First-principles data

When the band of the antisymmetric C-H stretch of CH2 bonded to C and N (2 modes per cell) at the reacting site after the step O-H* + Hf(NEtMe)4 → O-Hf(NEtMe)3* + HNEtMe on amorphous SiO2 with 4.1 OH per nm² (1.5 nm² cell) is calculated with r2SCAN+rVV10 (remark: not checked against measurements; one small patch, and a learned potential made the glass; the product may have lower forms), the infrared band strength per cell for out-of-plane polarisation is 31 km/mol.